DFT results

RbYIn2F6 (R3)
functional: GGA-PBEsol
second-order elastic constant C33: 2.88 GPa
second-order elastic constant C44: 6.93 GPa
Poisson's ratio from the Hill-averaged bulk and shear moduli: 0.277
longitudinal wave velocity of the polycrystalline aggregate: 1.758 km/s
aggregate shear-wave velocity VS: 0.976 km/s
Debye characteristic temperature from elastic data: 117.0 K